First-principles data

r²SCAN+D3(BJ)-ATM+SOC gives rubidium cadmium trichloride (space group P63/mmc, no. 194) (+1.5% isotropic strain within the (10-10) plane) an E(ε) − E(0) of 1.513 meV per atom and a mean biaxial stress (tension positive) of 0.550 GPa.

PET-OMat-S (machine-learned potential) gives VCr3B2 (space group Fmm2, no. 42) (-0.8% axial strain in the [001] direction) an E(ε) − E(0) of 0.749 meV per atom and a σ (uniaxial, tension positive) of -3.149 GPa.